Calculated properties

| Formula | Symmetry | System | measured | Functional | Remark | Result |
|---|---|---|---|---|---|---|
| monoclinic HfTaSe2Te2 | C2/m, #12 | - | - | HSE06+D3(BJ) | - | near-Fermi-level density of states (DOS, window half-width ≈ 0.4 eV) 0.366 states/eV per atom |
| K2SnBr4 | C2/m | (100) surface, 12.4 Å film | - | mBEEF | - | E_vac − E_VBM 6.7 eV |
| Ni4ZnO5 | - | (001)-oriented film, ~7 Å thick ({110} of the parent cubic lattice), outermost Ni replaced by Mn | - | HSE06 | - | total magnetic moment per atom 1.4 μ_B/atom |
| Ba2SrRu3O9 | R-3m | - | - | SevenNet-0 (machine-learned potential) | - | atomic volume 14 A^3/atom |
| rhombohedral Sc4PtCu2Ga | R-3m, #166 | Zr-for-Sc substitution (14-fold site), on 1 of 16 sublattice sites | - | r²SCAN | - | substitution energy E_sub 0.5 eV |
| Zr3VN4 | R-3m | Co substituting for V, 1 in 4 | - | PBEsol | - | degree of spin polarisation around E_F 13.64 % |
| orthorhombic BaSr3Pd | Cmc21, #36 | (110)-oriented surface, film 7.4 angstroms in thickness | - | WC | doubtful: it includes the strain energy of another functional's geometry | surface energy per unit area 0.7 J/m^2 |
| corundum-type vanadium(III) oxide | R-3c, #167 | - | ordered moment = 1.2 μB (for V) | HSE06 | - | largest local spin magnetic moment μ_spin 1.896 μB |